Computed values

When ordered Sc₀.₅In₀.₅N (Pmmn) is calculated with PBEsol, the lattice parameter along the a axis is 3.246 Å, the cell length b is 4.573 Å, the c-axis lattice parameter is 6.409 Å, the volumetric mass density is 6.557 g/cm3, the mean nearest-neighbour distance is 2.241 Å and the average distance d_avg from In to the 6 nearest atoms is 2.313 Å.
When the (11-20) surface of ScInO3 (R3c) (5.4 Å film) is calculated with LDA, the ionization potential (IP) is 6.26 eV.
When a (100) film of NbWSi₄ (t_film ≈ 8 Å, surface ∥ parent {001}_tet, As replacing the outermost Si) is calculated with LDA, the electronic DOS in a window of about ±0.2 eV centered on the Fermi energy is 0.516 states/eV per atom.
We ran LAK on Bi substituting for Sn in SnGeO4 (P-421m) (1 in 4) (remark: doubtful: it includes the strain energy of another functional's geometry) and found that its substitution energy is 3.90 eV.